Calculated properties

With PET-OMat-S (machine-learned potential), we obtain for the vanadium ruthenium silicide VRuSi (F-43m) a cell volume per atom of 15.5 Å³/atom.

Calculations on HfZrSi<sub>2</sub>S<sub>8</sub> (Pmm2) (at 7.5 GPa) with WC yield a calculated E<sub>g</sub> of 0.00 eV.

With PBE, we obtain for the hafnium zirconium sulfide HfZrS<sub>4</sub> (P-4m2) (remark: doubtful) a mean electronic dielectric constant ε<sub>∞</sub> of 12.84.

With PET-OMAD-S (machine-learned potential), we obtain for intermetallic WAl<sub>4</sub> (Cm) (-0.5% uniaxial strain along [001]) an E<sub>strain</sub> of 0.239 meV atom⁻¹ and a σ (uniaxial, tension positive) of -0.978 GPa.

Calculations on BaCdPF (P4/nmm) (+3% biaxial strain in the (001) plane) with GLLB-SC yield a calculated lowest direct bandgap of 1.587 eV.

With PBE+D3(BJ), we obtain for SiC<sub>3</sub> (Pmm2) (at 2 GPa) a unit-cell parameter a of 2.807 Å, a lattice parameter b of 6.176 Å, a unit-cell parameter c of 5.104 Å, a theoretical density of 2.406 g/cm^3, a mean nearest-neighbour distance of 1.550 Å and a minimum first-shell distance around C of 1.343 Å.

With PBEsol, we obtain for intermetallic IrRu<sub>2</sub>Co (P-6m2) a calculated E<sub>g</sub> of 0.00 eV.

With PBEsol, we obtain for TlBiSe2 (R-3m) (+2.4% biaxial strain in the (0001) plane) a cell volume per atom of 29.3 Å³/atom.

With GW (G0W0 from LDA), we obtain for Al<sub>3</sub>P<sub>2</sub>As (P3m1) (on the lattice of Ga3P2As) a calculated E<sub>g</sub> of 1.77 eV.

With r2SCAN, we obtain for the bismuth titanium oxide BiTiO<sub>3</sub> (Pm-3m) (at 4 GPa) an electronic density of states near the Fermi level (within about 0.2 eV) of 0.451 states/eV per atom.

Calculations on ScCuZr2O6 (I-42m) with RPBE yield a calculated E<sub>g</sub> of 0.76 eV.

Calculations on the potassium yttrium chromium oxide KYCr<sub>2</sub>O<sub>6</sub> (P-6m2) with PBE yield an electronic density of states near the Fermi level (within about 0.2 eV) of 0.431 states/eV per atom, a spin polarization around the Fermi energy of 70.26 % and a maximum site-projected spin moment of 1.479 μ_B.

With HSE06@PBE, we obtain for CdZnSeTe (P3m1) (-0.8% uniaxial strain along [11-20]) a calculated E<sub>g</sub> of 1.53 eV.

Calculations on Sr2RuSnO6 (I4/m) (-0.5% biaxial strain in the (100) plane) with PBE (remark: not the ground state) yield an electronic density of states near the Fermi level (within about 0.2 eV) of 0.413 states/eV per atom, a spin polarization around the Fermi energy of -99.75 %, a maximum site-projected spin moment of 1.411 μ_B, an E<sub>strain</sub> of 0.566 meV atom⁻¹ and an avg. in-plane stress (+ = tension) of -1.303 GPa.

With PBEsol, we obtain for the barium zirconium titanium oxide Ba<sub>2</sub>ZrTiO<sub>6</sub> (P4/mmm) a heat of formation of -3.27 eV/atom.

With PBEsol, we obtain for Si<sub>2</sub>GeO<sub>6</sub> (C2) (-2% biaxial strain in the (001) plane) a distance from germanium to the furthest atom in its first coordination sphere of 1.760 Å and an out-of-plane strain normal to (001) of 0.761 %.

Calculations on a sheet of Cu2MnBr6 with PBE yield a mean nearest-neighbour distance of 2.373 Å, an out-of-plane distance between the outermost atoms of 2.981 Å, a unit-cell parameter a of 6.716 Å and an average nearest-neighbor distance at the 6-coordinate Mn site of 2.515 Å.

With PET-MAD-S 1.6 (machine-learned potential), we obtain for RbMg2AsS (I-4m2) a cell volume per atom of 30.4 Å³/atom.

Calculations on VNiCu (Imm2) (+3% uniaxial strain along [001]) with r2SCAN yield a total density of states (TDOS) at E<sub>F</sub> of 0.611 states/eV per atom and a ⟨v<sub>F</sub>⟩ of 3.709 10⁵ m/s.

Calculations on InAu3O2 (Pmma) (+2.25% uniaxial strain along [001]) with SCAN yield an electronic density of states near the Fermi level (within about 0.4 eV) of 0.168 states/eV per atom.

Calculations on the scandium indium gallium selenide Sc<sub>2</sub>InGaSe<sub>6</sub> (P-6m2) with MACE-MPA-0 (machine-learned potential) yield a frequency of the lowest Γ-point optical mode (negative values denote imaginary frequencies) of -103.7 cm-1.

Calculations on the magnesium zinc oxide Mg<sub>4</sub>Zn<sub>3</sub>O<sub>7</sub> (R-3m) (+1.2% biaxial strain in the (0001) plane) with r2SCAN yield a calculated E<sub>g</sub> of 2.62 eV.

With rev-vdW-DF2, we obtain for ScGe<sub>2</sub>GaTe<sub>5</sub> (P3m1) an electronic density of states near the Fermi level (within about 0.2 eV) of 0.393 states/eV per atom.

With PET-MAD-S 1.6 (machine-learned potential), we obtain for Li2BC2 (I4/mmm) a cell volume per atom of 10.0 Å³/atom.

With MACE-MPA-0+D3(BJ) (machine-learned potential), we obtain for CdSnGe<sub>2</sub>O<sub>7</sub> (C2) a bulk modulus of 125 GPa.

With r2SCAN, we obtain for a sheet of NbS2 a frequency of the lowest Γ-point optical mode (negative values denote imaginary frequencies) of 213.8 cm-1.

With HSE06, we obtain for the cadmium zinc oxide CdZnO<sub>2</sub> (P3m1) (-0.5% biaxial strain in the (0001) plane) a calculated E<sub>g</sub> of 0.94 eV.

Calculations on BaLiTeF (P4/nmm) (-1.6% biaxial strain in the (110) plane) with PBEsol yield an out-of-plane strain normal to (110) of 1.359 %.

Calculations on h-boron nitride (+1.12% shear strain between [1-100] and [11-20]) with rev-vdW-DF2 yield an E<sub>strain</sub> of 1.200 meV atom⁻¹ and a tangential stress of 3.829 GPa.

Calculations on the lanthanum bismuth aluminum oxide LaBiAl<sub>2</sub>O<sub>6</sub> (R32) (-4.5% biaxial strain in the (0001) plane) with PBE yield a unit-cell parameter a of 5.179 Å, a unit-cell parameter c of 13.49 Å, a theoretical density of 7.914 g/cm^3, a mean nearest-neighbour distance of 1.983 Å, a minimum first-shell distance around O of 1.877 Å and a distance from oxygen to the furthest atom in its first coordination sphere of 1.884 Å.

Calculations on MAX-phase Mo<sub>2</sub>GaC (-1.2% biaxial strain in the (11-20) plane) with r2SCAN yield an out-of-plane strain normal to (11-20) of 1.161 %.

Calculations on ScGaN2 (P-3m1) with GW (G0W0 from PBEsol) yield a calculated lowest direct bandgap of 1.950 eV.